1. α-Ga2O3 (R-3c) with Ta on 3.12% of the Ga sites (1.3×10²¹ cm⁻³), periodic array of neutral dopants, at the undoped r2SCAN lattice, site symmetry 1, no spin-orbit coupling: r2SCAN (remark: not checked against measurements; another form is close in energy, and other methods may prefer it) fraction of the conduction band edge state on tantalum 0.7 %, conduction-band-edge spin splitting ΔE_c (minority − majority) 0.015 eV